Simulation summary

Sb_4 on clean GaAs(110), energetically preferred 3D or upright adsorption geometry / r2SCAN+rVV10 / minimum Sb–Sb distance within the cluster: 2.86 Å / closest contact with a surface As atom: 2.60 Å / cluster net charge from Bader analysis: 0.18 e / sum of the Hirshfeld spin moments of the cluster atoms: 0.0 μB / cluster adhesion energy referenced to the unrelaxed gas-phase cluster in its supported shape (positive means bound): 4.06 eV
otherwise clean InP(111)A-(2×2), reaction H* + H* → H2(g) (recombinative desorption) at two bonded surface atoms (In-H and P-H), A = 1.80 nm² per surface cell / transition-state theory on rev-vdW-DF2//r2SCAN+rVV10 (remark: r2SCAN+rVV10 missed its lab check on barriers; a higher saddle may lie on the way) / log10 k (k in s⁻¹) at 400 °C: 2.8 / log10 k (k in s⁻¹) at 550 °C: 4.7 / log10 k (k in s⁻¹) at 700 °C: 6.0